First-principles data

first intermediate in the aqueous cleavage of the Si-O bond of SiF3-OAl(OH)3⁻ (a cluster model of a silicate of Al) by HF with H3O⁺, 3 further explicit waters, etchant at 1 mol/L, its parts already together, associative path; at this point: adduct; B3LYP-D4/C-PCM; d(Si–O) for the bond to the leaving group: 1.594 Å
second transition state for cleavage of the Si–O bond in the SiO2 cluster model SiF3-OSi(OH)3 by OH⁻ in water, no further explicit waters, etchant at 1 mol/L, associative path; at this point: Si-O breaks and H transfer; B3LYP-D4/C-PCM; d(Si–O) for the bond to the leaving group: 2.576 Å; imag. freq. (abs. value): 172 1/cm
first intermediate in the aqueous cleavage of the Si-O bond of SiF3-OSi(NH2)3 (a cluster model of silicon oxynitride) by H3PO4, 3 further explicit waters, etchant at 1 mol/L, associative path; at this point: adduct; B3LYP-D4/C-PCM; d(Si–O) for the bond to the leaving group: 1.649 Å
fourth intermediate in the aqueous cleavage of the Si-O bond of SiF3-OAl(OH)3⁻ (a cluster model of a silicate of Al) by water (helped by H3PO4), 3 further explicit waters, etchant at 1 mol/L, associative path; at this point: adduct; B3LYP-D4/C-PCM; d(Si–O) for the bond to the leaving group: 1.810 Å
aqueous-phase TS2 for Si-O bond dissociation of the organosilicate low-k dielectric cluster Si(CH3)(OH)2-OSiH3 by HF2⁻, no further explicit waters, etchant at 1 mol/L, associative path; at this point: Si-O breaks; B3LYP-D4/C-PCM; d(Si–O) for the bond to the leaving group: 2.277 Å; imag. freq. (abs. value): 155 1/cm
the third intermediate in the aqueous cleavage of the Si-O bond of Si-OH at a corner of the cage Si4O6, whose other corners bear H (a cluster model of SiO2) by water, 3 further explicit waters, in pure water, associative path; at this point: adduct; B3LYP-D4/C-PCM; d(Si–O) for the bond to the leaving group: 1.869 Å
third intermediate in the aqueous cleavage of the Si-O bond of SiF3-OGa(OH)2(H2O) (a cluster model of a silicate of Ga) by acid hydrolysis with H3O⁺, 3 further explicit waters, etchant at 1 mol/L, associative path; at this point: adduct; B3LYP-D4/C-PCM; d(Si–O) for the bond to the leaving group: 1.785 Å
the third transition state in the aqueous cleavage of the Si-O bond of Si(CH3)(OH)2-OSi(OH)3 (a cluster model of a low-k organosilicate) by H2F3⁻, 3 further explicit waters, etchant at 1 mol/L, associative path; at this point: Si-O breaks; B3LYP-D4/C-PCM; d(Si–O) for the bond to the leaving group: 2.304 Å; imag. freq. (abs. value): 112 1/cm
the third transition state in the aqueous cleavage of the Si-O bond of Si(CH3)(OH)2-OSi(OH)3 (a cluster model of a low-k organosilicate) by HF with HCl, 3 further explicit waters, etchant at 1 mol/L, its parts already together, associative path; at this point: Si-O breaks and H transfer; B3LYP-D4/C-PCM; d(Si–O) for the bond to the leaving group: 2.007 Å; imag. freq. (abs. value): 459 1/cm
the third transition state in the aqueous cleavage of the Si-O bond of SiF3-OSiH3 (a cluster model of SiO2) by acid hydrolysis with H3O⁺, 4 further explicit waters, etchant at 1 mol/L, associative path; at this point: Si-O breaks; B3LYP-D4/C-PCM; d(Si–O) for the bond to the leaving group: 2.672 Å; imag. freq. (abs. value): 72 1/cm
Int2 of Si-O bond breaking in SiF3-OSiH3 by F⁻ in aqueous solution (cluster model of SiO2), 4 further explicit waters, etchant at 1 mol/L, associative path; at this point: adduct; B3LYP-D4/C-PCM; d(Si–O) for the bond to the leaving group: 1.739 Å
first transition state in the aqueous cleavage of the Si-O bond of Si(OH)3-OCH3 (a cluster model of deposited SiO2) by water (helped by H3PO4), 3 further explicit waters, etchant at 1 mol/L, associative path; at this point: Si-O forms and H transfer; B3LYP-D4/C-PCM; d(Si–O) for the bond to the leaving group: 1.773 Å; imag. freq. (abs. value): 412 1/cm; incipient Si–O bond length: 2.109 Å; attack angle relative to the bond to the leaving group: 179 °
first transition state in the aqueous acid hydrolysis of the Si-O bond of SiF3-OSiH3 (a cluster model of SiO2) with H3O⁺, no further explicit waters, etchant at 1 mol/L, associative path; at this point: Si-O forms and H transfer; B3LYP-D4/C-PCM; d(Si–O) for the bond to the leaving group: 1.689 Å; imag. freq. (abs. value): 157 1/cm; incipient Si–O bond length: 2.452 Å; attack angle relative to the bond to the leaving group: 68 °
second intermediate in the aqueous cleavage of the Si-O bond of Si(CH2OH)(OH)2-OSiH3 (a cluster model of a low-k film or a silane's monolayer) by H3PO4, 3 further explicit waters, etchant at 1 mol/L, associative path; at this point: adduct; B3LYP-D4/C-PCM; d(Si–O) for the bond to the leaving group: 1.950 Å
gas-phase TS for protolytic formation of Si(NHNH2)(OCH3)3 from Si(OCH3)4 and N2H4 with release of CH3OH, via the spin-singlet route; ωB97X-D3(BJ); length of the Si-O bond being cleaved: 1.99 Å; Mayer bond order for the Si-O bond being cleaved: 0.63; length of the H-N bond being cleaved: 1.28 Å; Mayer bond order for the H-N bond being cleaved: 0.48; d(Si–N) of the forming bond: 1.85 Å; Mayer bond order of the developing silicon–nitrogen bond: 0.94
second transition state in the aqueous cleavage of the Si-O bond of Si(NH2)(OH)2-OSiH3 (a cluster model of silicon oxynitride) by HO2⁻ (keeping its O-O bond), 3 further explicit waters, etchant at 1 mol/L, associative path; at this point: H transfer; B3LYP-D4/C-PCM; d(Si–O) for the bond to the leaving group: 1.782 Å; imag. freq. (abs. value): 760 1/cm